We ran r2SCAN+rVV10 on cubic CaO (100) with a bcc Nb (110) overlayer, fit 2 and found that its shortest distance across is 2.17 Å and its interface dipole is 3.59 eV.